PBEsol gives Tl$_{2}$Cs$_{2}$BrCl$_{5}$ (I4mm, tetragonal) a lattice constant a of 7.815 Å, a lattice constant c of 11.31 Å, a density of 4.478 g/cm³, a mean distance to the nearest neighbour of 2.873 Å and a mean distance from Cs to its 12 nearest neighbours of 3.949 Å.

MACE-MPA-0 (machine-learned potential) gives a neutral Ga-site vacancy (site 2 of 3) in Ga$_{3}$InAs$_{2}$Sb$_{2}$ (P3m1, trigonal) ((0001) biaxial strain ε = +1.6%, 32-atom cell, relative to the pure elements) a defect formation energy of 1.8 eV.